Computed values

At the ωB97M-V//ωB97X-D3(BJ) level, the gas-phase dissociation SiMe2Et⁺ → SiMe2 + C2H5⁺ (remark: not checked against measurements) shows a dissociation energy (T = 0 K) of 4.40 eV.
At the PBE0-D3(BJ)//ωB97X-D3(BJ) level, the gas-phase silylation MoH2Cp2 + SiH4 → MoH2(SiH3)Cp + CpH (remark: not checked against measurements; the saddle lies below the separated products) shows a 298 K activation enthalpy for the triplet channel measured from the separated-reactant asymptote of 195.9 kJ mol⁻¹.
According to rev-vdW-DF2, SiH2CH3 adsorbed on Si-terminated TaSi2(10-12) has a shortest Si_ads–Si_surf distance of 2.46 angstrom, a nearest surface Ta distance from adsorbate Si of 2.63 angstrom, a nearest surface Ta distance from adsorbate H of 1.86 angstrom, a d_C–H of the adsorbed species of 1.10 angstrom, a d_C–Si of the adsorbed species of 1.89 angstrom and a d_Si–H of the adsorbed species of 1.75 angstrom.
According to RPBE-D3//r2SCAN+rVV10, Si2Cl6 adsorbed on bare InP(110) (coverage 0.68 per nm², reacted: split into Si2Cl5 (on P) and Cl (on In), 1 Si-Cl bond opened) (remark: the same calculation in r2SCAN+rVV10 missed its lab check; other products may be lower) has a reactive adsorption energy relative to the gas-phase molecule (negative = exothermic) of -1.44 eV.
According to scalar-relativistic Hartree-Fock, a pair of neutral Be atoms in vacuum (most stable electronic state found, E = 0 for the dissociated atoms) (remark: not checked against measurements) has an E_int at R = 0.6 Å of 43.26 eV, an E_int at R = 0.7 Å of 29.62 eV, an E_int at R = 0.8 Å of 21.54 eV, an E_int at R = 0.9 Å of 16.15 eV, an E_int at R = 1 Å of 12.17 eV and an E_int at R = 1.1 Å of 9.109 eV.
At the r2SCAN meta-GGA level, an O–Al defect pair (Oᵢ–Al_Si) in diamond cubic Si (space group Fd-3m) (charge +1, C2v symmetry, local vibrational mode: the 2nd highest of 3, an asymmetric Si-Al-Si stretch) shows a mode frequency (harmonic) of 547 cm-1 and a harmonic frequency calculated in the 64-atom host supercell with one k-point of 549 cm-1.
According to rev-vdW-DF2//r2SCAN+rVV10, the reaction Fe(PMe3)* + PMe3(g) → Fe(PMe3)2* at a top Fe atom (originally bonded to 5 Cl) on FeCl₂(10-14) slab (1.50 nm^2 surface supercell) (remark: not checked against measurements; its electronic state is in doubt) has a reaction energy for uptake of the ligand of -0.67 eV.
According to r2SCAN+rVV10, the reaction [C5H4N]* + Mo(CO)6 → [C5H4N]Mo(CO)5* + CO at a full inhibitor layer of pyridine (bound by pyridine → C5H4N* + ½ H2; 4.7 per nm²) on clean W(110) surface (simulation cell cross-section 1.48 nm²) has a Bader charge on the reacting N atom in the transition state of -1.27 e, a Bader charge on the reacting Mo atom in the transition state of 1.46 e and a Bader charge on the reacting C atom in the transition state of 1.11 e.
At the r2SCAN+rVV10//rev-vdW-DF2 level, Al(CH₃)₃Cl(ads) → Al(CH₃)₃(ads) + Cl(ads) on Al-terminated γ-TiAl(110) (remark: the same calculation in rev-vdW-DF2 missed its lab check; only an estimate, as no saddle converged; the slab's lower magnetic state isn't used) shows a forward barrier Ea,fwd, referenced to the adsorbed reactant of 0.53 eV.
According to ωB97M-V/SMD//B3LYP-D4 with no outer waters, [Cu(HSO₄)(H₂O)₅]⁺ dissolved in water (octahedral, doublet, ligand bound by 1 sulfuryl O, protonated at sulfuryl O; ligand, in any protonation state: sulfate) has a highest occupied MO energy of -10.893 eV, a lowest virtual orbital energy εL (possibly a diffuse state) of -1.127 eV, an implicit solvation energy of -478.4 kJ mol⁻¹ and a molecular dipole moment referenced to the center of mass of 25.00 D.
At the PBE0-D3(BJ)//ωB97X-D3(BJ) level, gaseous CH2OH (name: hydroxymethyl radical) (remark: this method's mean absolute error is over its lab check's limit; the ion is at best metastable) shows an adiabatic electron affinity EA_ad of -0.41 eV.
According to rev-vdW-DF2 with HSE06 band edges, a Sb dopant on a Hf site (Sb_Hf) in ZrHfO₄ (space group Cmmm) (using elemental reference phases for the atomic chemical potentials) (remark: not checked against measurements) has a formation energy (EF = Eg/2) of 6.67 eV and a preferred defect charge q with the electron chemical potential at mid-gap of 1 e.
At the ωB97M-V/SMD//B3LYP-D4 with no outer waters level, the aqueous equilibrium [Cu(NH2OH)(H2O)5]²⁺ + NH2OH ⇌ [Cu(NH2OH)2(H2O)4]²⁺ + H2O (ligand, in any protonation state: hydroxylamine) (remark: this method missed its lab check; the method's mean absolute error on like measurements is 8.1 log units) shows a log10 of the stability constant at 25 °C of 3.8 and a standard Gibbs free energy of reaction at 25 °C of -21.7 kJ mol⁻¹.
At the r2SCAN meta-GGA level, interstitial O at the asymmetric 52.2° grain boundary (3 -4 0)/(2 -11 10) (Σ75) in fcc Cu (site ranked 3 of 96 from the most stable by a learned potential, 1.04 solute atoms per nm²) (remark: may depend on the cell's size) shows a shortest oxygen-copper distance of 1.97 angstrom, a Bader charge on the oxygen solute of -1.11 e and a Voronoi polyhedron volume of the O impurity of 9.6 Å^3.
According to transition-state theory on ωB97M-V//r2SCAN+rVV10, the reaction [C11H19O2]* + HfCl4 → Cl* + [C11H19O2]HfCl3 at a full inhibitor layer of 2,2,6,6-tetramethyl-3,5-heptanedione (enol) (bound by Hthd + NH2* → C11H19O2* + NH3; 1.7 per nm²), less one molecule per cell, on amorphous Si3N4 with 4.3 NH2 and 4.3 NH per nm² (1.16 nm² cell, gas at 10 Pa) (remark: not checked against measurements; its edge-sharing tetrahedra may be unusually reactive; one patch of a glass that a learned potential made; the reference layer relaxed to a lower form; the slab has a lower form; with estimated vibrations) has a log10[k(250 °C)/s⁻¹] for the adsorbed precursor state reacting of -13.4.
At the r2SCAN-D4//ωB97X-D3(BJ) level, the reaction C₄H₂(g) + e⁻ → CHCC⁻(g) + CH(g) (parent molecule: butadiyne) (remark: not checked against measurements; a ground state's spin is unsure) shows a thermochemical threshold at 0 K of 6.67 eV.
According to LC-ωPBE-D3(BJ)/SMD//B3LYP-D4, the aqueous cleavage of the Si-C bond of Si(OSiH3)(OH)2-CH3 (a cluster model of a low-k organosilicate) by HF2⁻ (3 further explicit waters, etchant at 1 mol/L, associative path) (remark: this method missed its lab check) has a Gibbs free energy of the reactant complex relative to the separated reactants at 25 °C of 18.1 kJ mol⁻¹, a ΔG at 25 °C from the separated reactants to the first transition state (Si–F bond formation with hydrogen transfer) of 100.8 kJ mol⁻¹, a ΔG of the adduct intermediate with respect to the separate reactants at 25 °C of 53.1 kJ mol⁻¹, a ΔG‡(TS2) with respect to the separated reactants for Si–C scission with H transfer at 25 °C of 159.6 kJ mol⁻¹ and a relative free energy of the product complex (PC) at 25 °C, with the sum of the isolated reactants set to zero of -77.5 kJ mol⁻¹.
According to r2SCAN ΔSCF on r2SCAN+rVV10 geometries, a C atom (in C5CrO5; bonded to O and Cr, and to 2 Ru and Al of the surface; one of 2 alike) of reacted Cr(CO)6 (split into C5CrO5 (on Al and Ru) and CO (on Al and Ru)) on bare RuAl(110) surface (coverage = 1.00/nm2) (remark: its lab check passed, but had no case like this; other products may be lower) has a BE(C 1s) relative to the Fermi edge with single-line experimental calibration of 284.98 eV.
According to r2SCAN+rVV10, the SiI₄ adsorption complex on clean Mo(110) (coverage 0.89 per nm², reacted: split into Si (on Mo) and 4 × I (on Mo), 4 I-Si bonds opened) has a minimum Si-Mo distance between adsorbate Si and surface Mo of 2.47 angstrom and a minimum I-Mo distance between adsorbate I and surface Mo of 2.79 angstrom.
According to DD-PBE0 on HSE06 geometries, a F–Al defect pair (Fᵢ–Al_Ga) in ZnGaInO₄ (space group P2/m) (Ga and Zn ordered in rows, charge +2, spin 3/2, about C1 symmetry, nucleus: Zn with 4 O at 1.94 to 2.00 Å, 4.23 Å from the atom with the most spin) (remark: the isotropic part lacks core polarization) has a ⁶⁷Zn isotropic hyperfine interaction A_iso of -7.67 MHz and a ⁶⁷Zn dipolar hyperfine coupling T (A∥ = a_iso + 2T) of 0.42 MHz.
According to DD-r2SCAN, a Ga monovacancy (V_Ga) in ZB GaAs (charge-state-specific ground-state geometry) has a relaxation volume for q = -3, EF at the VBM of -12.4 Å^3, a relaxation volume for q = -3, EF at the CBM of -67.2 Å^3, a strain derivative of the defect formation energy, dE_f/dε, for biaxial tension in the (001) plane, q = -3, EF at the VBM of 66 meV/% and a strain coefficient of the formation energy for uniaxial stress along [110], tension positive, charge state q = -3, EF = VBM of 33 meV/%.
At the binary-encounter-Bethe (BEB) theory on Hartree-Fock orbitals with an ωB97M-V threshold level, gaseous SiBr(NMe2) (name: bromo(dimethylamido)silicon) (remark: not checked against measurements) shows a total electron ionization cross section at 70 eV of 14.7 Å², a total electron ionization cross section at 100 eV of 14.0 Å², a total electron ionization cross section at 200 eV of 10.8 Å², a total electron ionization cross section at 500 eV of 6.16 Å² and a total electron ionization cross section at 1000 eV of 3.69 Å².
According to B2GP-PLYP-D3(BJ)//ωB97X-D3(BJ), the reaction SbCl₂Br(g) + e⁻ → SbCl₂(g) + Br⁻(g) (remark: not checked against measurements) has a thermochemical threshold at 0 K of -0.44 eV.
According to DFT-LDA, cation-codoped polar orthorhombic ZrO₂ containing In (3.12% of cation sites) and Ta (3.12% of cation sites) (σ = 0, single SQS configuration, Zr₃₀InTaO₆₄) (remark: not checked against measurements) has a Hill bulk modulus, BH of 222 GPa and a GH of 109 GPa.